DFT results

GGA-PBE predicts that a (100)-oriented Sr2HfRuO6 surface (I4/m) (slab thickness = 5.7 Å) has a net moment of 0.20 μB per atom.
GGA-PBEsol gives a (010)-oriented MnFeB2 surface (Pmc21) (slab thickness = 12.1 Å) a net moment of 0.82 μB per atom.
GGA-PBEsol gives BaCr2As2 (I4/mmm) (remark: not the ground state) a net moment of 0.87 μB per atom.
GGA-PBEsol gives a slab model of the (001) surface of Fe2CoO3 (thickness ~13 Å, Sn replacing the outermost Fe atoms) a net moment of 1.17 μB per atom.
HSEsol predicts that Ca2ZnCoSi4O12 (C2) has a net moment of 0.15 μB per atom.
PW91 gives the (110) facet of tetrataenite (NiFe) (slab thickness = 10.5 Å) a net moment of 1.70 μB per atom.
HSE predicts that Sr3Fe2O5 (Immm) has a net moment of 0.80 μB per atom.
GGA-PBE predicts that gamma′-Fe4N (Pm-3m) has a net moment of 1.99 μB per atom. As measured, it has a saturation moment per atom of 1.74 μB (γ' perovskite-type, powder, 80 K, saturation magnetization).
GGA-PBE gives the (0001) surface of Pt2Ni (P-3m1) (19.4 Å film) a net moment of 0.50 μB per atom.
GGA-PBEsol gives a (10-10)-oriented hcp Co surface (slab thickness = 12.8 Å) a net moment of 1.65 μB per atom.
GGA-PBEsol gives CdMnTe2 (P3m1) (remark: not the ground state) a net moment of 1.25 μB per atom.
GGA-PBE gives a (100) film of Pt2Ni3 (about 8 Å thick ({211} on the underlying cubic axes)) a net moment of 0.62 μB per atom.